1. formation of SiHClFSiF3 from SiF4 and SiHCl via gas-phase insertion: ωB97X-D3(BJ) Hirshfeld charge on the less positive Si at the reaction site in the product 0.37 e, Hirshfeld charge on the more positive Si at the reaction site in the product 0.50 e